| crystal | symmetry | functional | result |
|---|---|---|---|
| orthorhombic KNaMnO2 | #66 | r2SCAN+U | largest atomic moment 3.92 μB; magnetisation 0.00 T; lead of parallel spins over the best other order -124 meV per magnetic atom |
| trigonal RbGeIO6 | #149 | r2SCAN meta-GGA | lattice thermal conductivity along a at 300 K by the Boltzmann equation in r2SCAN 8.60 W/(m K); lattice thermal conductivity along b at 300 K by the Boltzmann equation in r2SCAN 8.60 W/(m K); lattice thermal conductivity along c at 300 K by the Boltzmann equation in r2SCAN 1.41 W/(m K); free path beyond which half of the heat is carried at 300 K by the Boltzmann equation in r2SCAN 18.3 nm; mean lattice thermal conductivity with one isotope of each element at 300 K by the Boltzmann equation in r2SCAN 6.29 W/(m K); share of the heat-carrying phonons' scattering that is by four-phonon collisions at 300 K by the Boltzmann equation in r2SCAN 10.7 % |